Q: What does r2SCAN give for MgNbNi2Sn2 (R3m)?
A: The interband part of Im ε(ω) at a photon energy of 3 eV is 16 and the interband part of Im ε(ω) at a photon energy of 5 eV is 12.

Task: estimate the r2SCAN result for Ba2Cu3Al5 (Ibam).
Answer: interband part of Im ε(ω) at a photon energy of 3 eV 11 and interband part of Im ε(ω) at a photon energy of 5 eV 5.2